Within PBEsol, CdHgSSe (Pmm2) is found to have a heat of formation of -0.4 eV atom⁻¹.
Within PBE, Ba$_{2}$CaOsO$_{6}$ (Fm-3m) is found to have a heat of formation of -2.3 eV atom⁻¹.